Task: estimate the ωB97X-D3(BJ) result for the oxidative addition of PH3 to Rh(acac)(CO) to form RhH(acac)(PH2)(CO) in the gas phase (acac: acetylacetonate) (remark: the bond is only partly broken in the product).
Answer: P-H distance (broken bond, in the product) 1.73 Å, P-H Mayer bond order (broken bond, in the product) 0.45, Rh-P distance (new bond in the product) 2.32 Å, Rh-P Mayer bond order (new bond in the product) 0.81, Rh-H distance (new bond in the product) 1.59 Å and Rh-H Mayer bond order (new bond in the product) 0.56

Task: estimate the ωB97X-D3(BJ) result for the reactant complex of the gas-phase oxidative addition Rh(EtCp)(CO) + PH3 → RhH(EtCp)(PH2)(CO) (singlet spin state).
Answer: P-H distance (bond that the reaction breaks) 1.41 Å, P-H Mayer bond order (bond that the reaction breaks) 0.93, Rh-P distance (bond that the reaction forms) 2.21 Å, Rh-P Mayer bond order (bond that the reaction forms) 0.92, Rh-H distance (bond that the reaction forms) 3.16 Å and Rh-H Mayer bond order (bond that the reaction forms) 0.00